Calculated properties

ZrVS$_{4}$ [P-6m2, no. 187], (0001) biaxial strain, ε = -1% by PBE+D3(BJ) → calculated energy band gap 0.00 eV